DFT results

r2SCAN predicts that AlNiHf (10$\bar{1}$0) (P$\bar{6}$2m) (Hf termination above Ni) has an outer atoms move out from slab middle (Hf) of -0.14 Å.
r2SCAN+U predicts that LaMn$_{4}$O$_{10}$B$_{3}$ (010) (Cm) (O termination above B) has an outer atoms move out from slab middle (O) of -0.42 Å.